With LDA, we obtain for a (110) film of Sc2RuIr (about 9 Å thick, with Pt for the outermost Ir) a work function of 4.42 eV. Calculations on the (101) face of AlPb2Ti5 (I4/mcm) (film thickness 11.6 Å) with PBEsol yield a work function of 3.90 eV. With r2SCAN+SOC, we obtain for the (0001) face of As8IrPd3 (R-3) (film thickness 6.9 Å) (remark: doubtful: the cells may differ in a second way, such as a distortion that only some of them made, so their differences needn't come from the stated change) a work function of 4.92 eV. Calculations on the (11-20) face of AsHfPZr (P-3m1) (film thickness 9.2 Å) with vdW-DF3-opt2 yield a work function of 4.22 eV. With PBEsol, we obtain for the (001) surface of Au3Sn2Ge2 (C2/m) (6.2 Å film) a work function of 4.19 eV. With PBEsol, we obtain for the (110) face of Hf2PdPt3 (P4mm) (film thickness 4.8 Å) a work function of 4.40 eV. Calculations on the (0001) face of Mg2PtSn (P63/mmc) (film thickness 8.4 Å) with LDA yield a work function of 2.97 eV. Calculations on the (010) face of PdSiTi (Pnma) (film thickness 3.7 Å) with HSE06 yield a work function of 4.56 eV. With HSE06, we obtain for the (10-10) face of As2BiY3 (P-3m1) (film thickness 3.6 Å) (remark: doubtful: this k-mesh is coarse for a metal) a work function of 3.90 eV. Calculations on the (001) surface of IrRh2 (I41/amd) (11.4 Å film) with r2SCAN yield a work function of 5.40 eV. With HSE06, we obtain for the (010) face of Ba2In4IrPd (Amm2) (film thickness 11.3 Å) a work function of 3.38 eV. With HISS, we obtain for a (111)-oriented slab of Ir3Rh (thickness ≈ 9 Å, Fe substituted for the outermost Rh) (remark: doubtful) a work function of 5.43 eV. Calculations on a (100)-oriented slab of AgAu6In2 (thickness ≈ 9 Å, Cu substituted for the outermost In) with PBEsol yield a work function of 4.87 eV. With r2SCAN+rVV10, we obtain for the (010) surface of Ti13Ni2 (P-1) (12.8 Å film) a work function of 3.46 eV. Calculations on a (010) film of VMo2 (about 11 Å thick ({110} on the underlying cubic axes), with Cr for the outermost V) with PBEsol yield a work function of 4.61 eV. With LDA, we obtain for the (110) face of CoMnRuSn (F-43m) (film thickness 8.6 Å) a work function of 4.79 eV. With HSE06, we obtain for the (110) face of ordered Ba0.5Sr0.5Al (Cmcm) (film thickness 8.8 Å) a work function of 2.73 eV. With r2SCAN, we obtain for the (110) face of Ag2BaSb2 (P4/nmm) (film thickness 4.8 Å) a work function of 3.90 eV. With PBEsol, we obtain for the (001) face of Ge3PdSc3 (C2/m) (film thickness 12.3 Å) a work function of 3.72 eV. With WC, we obtain for the (110) face of MgSc4Y5 (P4/mmm) (film thickness 7.3 Å) a work function of 2.29 eV. With vdW-DF, we obtain for the (001) face of ordered Ta0.5Nb0.5C (I41/amd) (film thickness 4.4 Å) (remark: doubtful) a work function of 3.14 eV. With PBEsol, we obtain for the (10-10) face of Pd5Zn (P-62m) (film thickness 16.3 Å) a work function of 4.81 eV. With r2SCAN, we obtain for the (100) face of K2NiF4-type SRO214 (film thickness 5.7 Å) a work function of 3.37 eV. Calculations on the (101) face of Cr8Rh (I4/mmm) (film thickness 8.1 Å) with r2SCAN yield a work function of 4.02 eV.